Calculated properties

Q: What does r2SCAN meta-GGA give for RbCoVSe3 in P21/m?
A: The max. atomic-sphere spin moment ms is 2.04 Bohr magnetons.

Q: What does r2SCAN+U give for MnInTaO6 in P42nm?
A: The ⟨V_Bader⟩(Mn) is 6.7 Å3, the ⟨V_Bader⟩(In) is 11.2 Å3, the ⟨V_Bader⟩(Ta) is 9.1 Å3 and the ⟨V_Bader⟩(O) is 12.3 Å3.

Task: estimate the r2SCAN meta-GGA result for Li3Pd4Sb in I4/mmm.
Answer: DOS(EF) 0.28 per eV per atom

Task: estimate the HSE06 hybrid DFT result for NaPbBiO3 in P21/m.
Answer: calculated smallest direct band-gap energy Eg,dir 3.17 eV, calculated band gap with SOC 2.94 eV and calculated spin-orbit-corrected direct band-gap energy 3.00 eV